Computed values

With PBE0-D3(BJ)//ωB97X-D3(BJ), we obtain for the gas-phase dissociative electron attachment e⁻ + Ru(allyl)Br(CO) → Ru(allyl)(CO)⁻ + Br (remark: not checked against measurements; a ground state's spin is unsure) a thermochemical reaction threshold ΔE(0 K) of 2.53 eV.
Calculations on an O atom (bonded to 1 Si at 1.61 Å and 2 Hf at 2.20 to 2.34 Å; 4.7 Å from the defect's centre; 0.2 Å into the monoclinic HfO2 from the interface) at an O vacancy with 2 La in place of 2 Hf beside it (charge -2; 1.0 Å into the monoclinic HfO2 from the interface) in a stack of (001)-oriented monoclinic HfO2 on amorphous SiO2 with HSE06 ΔSCF (remark: atoms' shifts narrowly missed their lab check; one small model of the interface; includes a wider rearrangement of the stack) yield an O 1s XPS peak shift on the binding-energy scale, measured from the mean position inside the defect-free monoclinic-phase HfO2 of 0.08 eV.
With HSE06 + a hydrogenic model with r²SCAN's band mass, we obtain for Si on Zn's site in Zn2SnO4 [P4122] (on the 4c site with 4 O neighbours at a mean 1.99 Å) (remark: the host's gap may be too narrow) an ε(+/2+) − Ev of 3.22 eV, an Ec − ε(+/2+) of 0.11 eV, an ε(0/+) − Ev of 3.30 eV and an Ec − ε(0/+) of 0.03 eV.
Calculations on Hf0.5Zr0.5O2:Ge (Pca2₁, Ge on 6.25% of cation sites) (epitaxial constraint: polar phase (111), biaxial strain 0%, orientation of lowest energy for this phase, 1 SQS, Hf15Zr15Ge2O64) with r²SCAN+rVV10 (remark: not checked against measurements) yield a min(apc, bpc, cpc) of 5.010 Å, an intermediate pseudocubic lattice parameter of 5.044 Å and a longest pseudocubic lattice constant of 5.285 Å.
Calculations on the reaction Ru(C6H6)(chd)(g) + 5 H2(g) → Ru(s) + 6 C2H4(g) (chd: 1,3-cyclohexadiene) with r²SCAN+rVV10//rev-vdW-DF2 (remark: this method missed its lab check, putting depositions too far uphill) yield a ΔE_elec of reaction of 0.27 eV, a thermodynamic driving force as ΔG of reaction at 200 °C, each gas at 1 bar of -0.21 eV, a thermodynamic driving force as ΔG of reaction at 300 °C, each gas at 1 bar of -0.43 eV and a thermodynamic driving force as ΔG of reaction at 400 °C, each gas at 1 bar of -0.63 eV.
With r²SCAN, we obtain for an O atom (bonded to 1 In and 3 Zn; 3.19 Å from the defect) at interstitial H (charge +1; as a hydroxyl; nearest metals Zn at 2.4 Å, Zn at 2.6 Å, Zn at 2.6 Å, In at 2.7 Å and In at 2.8 Å) in indium zinc oxide (amorphous, 1 In per 2 Zn) (remark: not checked against measurements; a learned potential made the glass; without the cell's charged background, about 0.2 eV higher per unit of positive charge; with the core hole its sign may differ) an initial-state O 1s core-level binding energy shift relative to the O average in the defect-free film of 0.39 eV and an initial-state ΔBE(O 1s) vs. the same atom without the defect of 0.24 eV.
With r²SCAN on PBEsol geometries, we obtain for disorder due to antisite defects in Al4Ca [I4/mmm, no. 139] (LRO parameter 0.75, ordered = 1, random = 0) (remark: the lattice partly rebuilt itself on relaxing; a cell changed shape, which a film might not allow) a Fermi-level DOS per atom of 0.34 states/(eV atom) and a per-atom energy increase over the pristine crystal of 0.098 eV per atom.
With CCSD(T)//ωB97X-D3(BJ), we obtain for gaseous TiCpH2 (name: (cyclopentadienyl)dihydridotitanium) (remark: not checked against measurements) an ionisation energy (vertical) of 7.43 eV, an adiabatic ionization energy (rearranged cation) of 6.51 eV, a vertical electron affinity EA_v of 0.61 eV, an AEA of 0.84 eV and a vertical photodetachment energy of the anion of 1.01 eV.
With RPBE//rev-vdW-DF2, we obtain for Mo((CH3)3CN)2(CH3NCH2)(N(CH3)2) adsorbed on Mo(110) precovered with 4.6 CN per nm² (surface cell area 1.75 nm²) (remark: the same calculation in rev-vdW-DF2 missed its lab check on clean surfaces; the layer rearranges into a higher form than its reference, and a lower one may exist) a formation energy w.r.t. Mo(s) + CH4(g) + NH3(g) + H2(g) of 15.16 eV and a ΔΔE_ads vs. clean surface (positive = weaker binding) of 3.14 eV.
Calculations on antipolar o-Hf0.5Zr0.5O2 (Pbca) with 6.25% La cation substitution compensated by 1.56% vacancies on the O sublattice (epitaxial constraint: polar phase (001), biaxial strain 0%, orientation of lowest energy for this phase, 1 SQS, Hf15Zr15La2O63) with PBEsol (remark: not checked against measurements) yield a min(apc, bpc, cpc) of 5.060 Å, an intermediate pseudocubic lattice parameter of 5.090 Å and a longest pseudocubic lattice constant of 5.271 Å.
With LAK + a wind-force scattering model, we obtain for the exchange of a host Ni atom with a neighboring Ni vacancy in dinickel silicide (Ni2Si) [Pnma, no. 62] (2.56 Å hop, Δr = (-0.13, 0, -0.35) in fractional coordinates, Ni 4c site (NN Si, 2.32 Å) → Ni 4c site (NN Si, 2.29 Å)) (remark: the same calculation in r2SCAN missed its lab check; its sign is often wrong in transition metals) a wind effective charge–resistivity product K for current along the hop direction (negative if the atom is pushed with the electrons) of -245 μΩ-cm.
With LAK + defect scattering theory, we obtain for Mg on Rh's site in Rh [Fm-3m] a Δρ0/c in the dilute limit of 3.06 μΩ cm per at.%.
With r²SCAN, we obtain for an O atom (bonded to 2 In, 1 Ga and 1 Zn; 3.00 Å from the defect) at an O vacancy holding two H (charge 0; as two H on metals; the missing O was bonded to 1 Ga and 3 Zn; nearest metals Zn at 1.7 Å, Zn at 1.9 Å, Zn at 1.9 Å, Ga at 2.4 Å and In at 3.5 Å) in amorphous In-Ga-Zn oxide (In:Ga:Zn = 1:2:1) (remark: such values missed their lab check; a learned potential made the glass; includes a lasting rearrangement of the glass) a C_Q(¹⁷O) of 2.81 MHz and an EFG tensor asymmetry of 0.50.
With DD-PBE0, we obtain for molecular N2 at an interstitial site in a-Ga-Zn-O (Ga:Zn atomic ratio 1:5) (void-adjacent site where it sits as molecular N2 in charge state 0, one N bonded to Zn at 2.44 Å and the other to no metal, EF at the CBM, relative to N2 gas) (remark: a learned potential made the glass; not checked against measurements; without dispersion; one site in one model) a formation energy in charge state 0 of 1.08 eV.
With r²SCAN-D4//PBE0-D3(BJ), we obtain for the gas-phase reaction Ti(C5Me5)(OMe)3 + NH3 → Ti(C5Me5)(NH2)(OMe)2 + MeOH (remark: not checked against measurements) a 298 K reaction enthalpy of 68.6 kJ/mol.
Calculations on the dissociative (e,2e) reaction of gas-phase OsO2Cl leading to neutral OsO2 and the Cl⁺ ion with ωB97M-V//ωB97X-D3(BJ) (remark: not checked against measurements) yield a thermochemical reaction threshold ΔE(0 K) of 17.07 eV.